Calculated properties

compound & method & remark & thermochemical onset at 0 K [eV] \\
\hline
gas-phase dissociative ionization e⁻ + SiEt(NMe2) → Si(NMe2)⁺ + C2H5 + 2 e⁻ & B2GP-PLYP-D3(BJ)//ωB97X-D3(BJ) & not checked against measurements & 9.14 \\